When tetragonal BaLa2CuO5 (P4/mbm, No. 127) is calculated with PBE, the crystal density is 6.64 g/cc, the signed distance to the hull of all other phases (positive above) is 33 meV per atom and the cohesive energy per atom is 5.88 eV/atom. When tetragonal LaRu4Be4 (P42/n, No. 86) is calculated with r2SCAN, the crystal density is 7.62 g/cc, the cohesive energy per atom is 5.08 eV/atom and the density of states at the Fermi energy is 0.73 per eV per atom. When cubic Na2LiAlH6 (Fm-3m, No. 225) is calculated with HSE06, the theoretical min. direct gap is 3.90 eV. We ran r2SCAN on LiMo5As4 (I-4) and found that its magnetic moment per atom is 0.00 Bohr magnetons per atom. We ran PBE on orthorhombic La2Os2Ir3B4 (Fmmm, No. 69) and found that its cell volume per atom is 14.6 Å³/atom. We ran PBE on trigonal HfTa2V6 (P-3m1, No. 164) and found that its shear modulus G is 16 GPa and its elastic modulus is 46 GPa. We ran r2SCAN on orthorhombic Th3Si4 (Immm, No. 71) and found that its E_form is -0.68 eV/atom. We ran r2SCAN+rVV10 on Cs2AlCl5 (C2/m) and found that its magnetic moment per atom is 0.00 Bohr magnetons per atom.